First-principles data

anisotropic Eliashberg theory in r²SCAN predicts that orthorhombic Co3Ge5Sc2 [Cmc2_1] has an anisotropic Eliashberg Tc (r2SCAN) of 0.5 K.